Within r²SCAN, intermetallic Au3CuGa2 (No. 59) is found to have an average volume per atom of 16.3 Å3/atom.
Within r²SCAN, a neutral vacant copper site (10-fold site) in lanthanum copper phosphide La2Cu6P3 (No. 157) (33-atom simulation cell) is found to have an average outward displacement of the defect's nearest neighbors of -0.024 Å and a largest displacement of a host atom of 0.538 Å.
Within r²SCAN, a neutral In vacancy (site 2 of 4) in In4Ga2PAs5 (P1) (36-atom cell, from the pure elements) is found to have an E_form of 4.07 eV.
A neutral Mg-on-Ir antisite in MgIr2In (P4/mmm) (32-atom cell) was studied in GGA-PBEsol, where its near-Fermi-level density of states (DOS, window half-width ≈ 0.4 eV) equals 0.311 states/eV per atom.
Within vdW-DF, substitutional niobium on the molybdenum site in intermetallic Ti4MoCu3 (No. 123) (1 of 4 replaced) is found to have a near-Fermi-level density of states (DOS, window half-width ≈ 0.4 eV) of 1.076 states/eV per atom, a spin polarization ratio near the Fermi energy of 3.39 %, a total spin magnetic moment of the cell of 7.907 μB and a largest local magnetic moment (spin contribution) of 0.748 μB.
A neutral Ga vacancy in Ti2GaGe3 (Amm2) (54-atom cell) was studied in r²SCAN, where its near-Fermi-level density of states (DOS, window half-width ≈ 0.4 eV) equals 0.376 states/eV per atom.
Within GGA-PBEsol, a slab cut parallel to the (110) plane of intermetallic IrCoAl2 (thickness ≈ 10 Å) is found to have a work function φ of 5.04 eV.
MnNi2Ga3 (P4/mmm) was studied in r²SCAN, where its near-Fermi-level density of states (DOS, window half-width ≈ 0.2 eV) equals 0.411 states/eV per atom, its spin polarization ratio near the Fermi energy equals 1.88 % and its largest local magnetic moment (spin contribution) equals 3.446 μB.
Mg substituting for Ti (next to 1 C) in Ti3GaC (C2/m) (1 in 18) was studied in r2SCAN+rVV10, where its substitution energy E_sub equals 1.25 eV.
Within r2SCAN+D3(BJ)-ATM, neutral hydrogen at an interstitial site in La3 N3 O4 Si2 (No. 119) (supercell size: 48 atoms, reference: pure elements) (remark: doubtful: the cell isn't fully relaxed) is found to have an E_form of 1.60 eV.
Within MS1, substitutional antimony on the tungsten site in tungsten aluminum oxide WAlO4 (No. 65) (1 of 4 replaced) is found to have a substitution energy E_sub of 1.72 eV.
Within r2SCAN+D4, the (100) facet of intermetallic AgAl3 (No. 129) (slab thickness = 5.7 Å) is found to have a surface energy per unit area of 0.99 J/m2.
Within mBEEF, neutral fluorine at an interstitial site in rubidium potassium arsenide Rb2KAs (No. 194) (supercell size: 32 atoms, reference: pure elements) (remark: doubtful: it includes the strain energy of another functional's geometry) is found to have an E_form of -4.88 eV.
Substitutional calcium on the molybdenum site in molybdenum diarsenide (No. 12) (Ca doping level: 16.7%) was studied in GGA-PBEsol, where its near-Fermi-level density of states (DOS, window half-width ≈ 0.4 eV) equals 0.358 states/eV per atom.
Within SevenNet-0 (machine-learned potential), substitutional aluminum on the zinc site (site 2 of 4) in ordered Hg0.2Zn0.8Te (No. 8) (1 of 12 replaced) is found to have a substitution energy E_sub of 0.00 eV.
A neutral Re-on-S antisite (site 4 of 4) in W2VReS8 (Imm2) (24-atom cell) was studied in r2SCAN+rVV10, where its calculated widest gap in the density of states around E_F equals 0.479 eV and its calculated E_LUMO − E_HOMO equals 0.479 eV.
Within AM05, the (010) facet of cesium magnesium thallium telluride CsMgTlTe2 (No. 12) (slab thickness = 9.4 Å) is found to have a calculated smallest direct gap of 2.037 eV.
Within HSE, NaGeSbO5 (C2/c) is found to have a calculated widest gap in the density of states around E_F of 4.138 eV and a calculated E_LUMO − E_HOMO of 4.138 eV.
Within rVV10, a sheet of VPO5 (P4/nmm) (2 layers) is found to have a calculated smallest direct gap of 1.673 eV.
the platinum silicide Pt3Si (No. 12) was studied in GGA-PBEsol, where its heat of formation equals -0.55 eV/atom. Experiment gives Pt3Si (phase not stated) a formation enthalpy of -210.9 kJ/mol, or -0.5464 eV/atom.
Al substituting for Sn in Hf2ZrSnSe8 (P3m1) (1 in 4) was studied in r2SCAN+rVV10 (remark: doubtful: the moment doesn't fit the electron count, so bands are partly filled on this k-mesh), where its total spin magnetic moment of the cell equals 0.762 μB and its largest local magnetic moment (spin contribution) equals 0.089 μB.
The (101) facet of tungsten digermanide (No. 139) (slab thickness = 12.3 Å) was studied in HSE, where its work function φ equals 4.92 eV.
Substitutional sulfur on the oxygen site (site 2 of 8) in hafnium titanium vanadium oxide HfTi2VO8 (No. 8) (1 of 32 replaced) was studied in HSE (remark: doubtful), where its calculated widest gap in the density of states around E_F equals 2.812 eV.
Within GGA-PBEsol, intermetallic MnNi5Zn6 (No. 71) is found to have a net spin moment of 0.27 Bohr magnetons per atom.